First-principles data

Crystal	System	Theory	Remark	Result
SiOCH model surface of methylated a-SiO2 (2.8 Si-CH3/nm², 1.4 OH/nm²)	H2 adsorbed on a full inhibitor layer of butanoic acid (bound by nPrCOOH + OH* → C4H7O2* + H2O; 0.7 per nm²), 1.45 nm² surface unit cell	transition-state theory on ωB97M-V//r2SCAN+rVV10	r2SCAN+rVV10 missed its lab check on layers' densities and losses; one patch of a glass that a learned potential made; the slab may have a lower form	Arrhenius E_des for intact molecular desorption at 250 °C 0.02 eV; common logarithm of k_des in s⁻¹ for the molecularly adsorbed species leaving intact at 150 °C 11.9; common logarithm of k_des in s⁻¹ for the molecularly adsorbed species leaving intact at 250 °C 12.0; common logarithm of k_des in s⁻¹ for the molecularly adsorbed species leaving intact at 350 °C 12.0; common logarithm of k_des in s⁻¹ for the molecularly adsorbed species leaving intact at 450 °C 12.0
unpassivated a-HfO2 slab without adsorbates	methoxo(methyl)bis(methylcyclopentadienyl)hafnium adsorbed, 1.19 nm² surface unit cell	transition-state theory on rev-vdW-DF2//r2SCAN+rVV10	this method missed its lab check on desorption; crowded by its periodic images; one patch of a glass that a learned potential made; the adsorbed molecule has a nearly broken bond	Arrhenius E_des for intact molecular desorption at 250 °C 2.23 eV; common logarithm of k_des in s⁻¹ for the molecularly adsorbed species leaving intact at 150 °C -6.3; common logarithm of k_des in s⁻¹ for the molecularly adsorbed species leaving intact at 250 °C -1.2; common logarithm of k_des in s⁻¹ for the molecularly adsorbed species leaving intact at 350 °C 2.3; common logarithm of k_des in s⁻¹ for the molecularly adsorbed species leaving intact at 450 °C 4.7
clean W(110)	tetrakis(dimethylamido)hafnium adsorbed on a full inhibitor layer of (dimethylamino)dimethyl(3,3,3-trifluoropropyl)silane (bound by SiMe2(C2H4CF3)(NMe2) → SiC6H13NF3* + CH3*; 1.3 per nm²), less one molecule per cell,, 1.48 nm² surface unit cell	transition-state theory on rev-vdW-DF2//r2SCAN+rVV10	not checked against measurements; with estimated vibrations	Arrhenius E_des for intact molecular desorption at 250 °C 2.50 eV; common logarithm of k_des in s⁻¹ for the molecularly adsorbed species leaving intact at 150 °C -6.1; common logarithm of k_des in s⁻¹ for the molecularly adsorbed species leaving intact at 250 °C -0.4; common logarithm of k_des in s⁻¹ for the molecularly adsorbed species leaving intact at 350 °C 3.5
amorphous MoO3 with 4.1 OH/nm² (model of the native oxide on Mo)	MoO2Cl2 adsorbed on a full inhibitor layer of ethanol (bound by EtOH + OH* → C2H5O* + H2O; 3.4 per nm²), less one molecule per cell,, 1.46 nm² surface unit cell	transition-state theory on rev-vdW-DF2//r2SCAN+rVV10	not checked against measurements; one patch of a glass that a learned potential made; with estimated vibrations	Arrhenius E_des for intact molecular desorption at 400 °C 0.67 eV; common logarithm of k_des in s⁻¹ for the molecularly adsorbed species leaving intact at 250 °C 11.7; common logarithm of k_des in s⁻¹ for the molecularly adsorbed species leaving intact at 400 °C 13.1
(0001) face of beta-Si3N4 carrying 6.0 silicon-hydrogen bonds and 6.0 NH groups per square nanometre	bis(ethylcyclopentadienyl)ruthenium adsorbed, 1.50 nm² surface unit cell	transition-state theory on rev-vdW-DF2//r2SCAN+rVV10	not checked against measurements	Arrhenius E_des for intact molecular desorption at 250 °C 0.57 eV; common logarithm of k_des in s⁻¹ for the molecularly adsorbed species leaving intact at 150 °C 10.5; common logarithm of k_des in s⁻¹ for the molecularly adsorbed species leaving intact at 250 °C 11.8; common logarithm of k_des in s⁻¹ for the molecularly adsorbed species leaving intact at 350 °C 12.7
bare Ru(0001)	tetrakis(dimethylamido)hafnium adsorbed on a full inhibitor layer of p-toluidine (bound by toluidine → C7H8N* + ½ H2; 1.9 per nm²), less one molecule per cell,, 1.57 nm² cell	transition-state theory on rev-vdW-DF2//r2SCAN+rVV10	not checked against measurements; with estimated vibrations	Arrhenius E_des for intact molecular desorption at 250 °C 1.88 eV; common logarithm of k_des in s⁻¹ for the molecularly adsorbed species leaving intact at 150 °C 1.2; common logarithm of k_des in s⁻¹ for the molecularly adsorbed species leaving intact at 250 °C 5.5; common logarithm of k_des in s⁻¹ for the molecularly adsorbed species leaving intact at 350 °C 8.4
TiN(111) covered by a full O layer sitting where the next N layer would be, one-third H-terminated, with the O-WF5* formed by O-H* + WF6 → O-WF5* + HF	H2 adsorbed, 0.93 nm² surface unit cell	transition-state theory on r2SCAN+rVV10	not checked against measurements	Arrhenius E_des for intact molecular desorption at 250 °C 0.01 eV; log10 of the prefactor of molecular desorption in s⁻¹ at 250 °C 12.3; common logarithm of k_des in s⁻¹ for the molecularly adsorbed species leaving intact at 150 °C 12.2; common logarithm of k_des in s⁻¹ for the molecularly adsorbed species leaving intact at 250 °C 12.3; common logarithm of k_des in s⁻¹ for the molecularly adsorbed species leaving intact at 350 °C 12.3; common logarithm of k_des in s⁻¹ for the molecularly adsorbed species leaving intact at 450 °C 12.2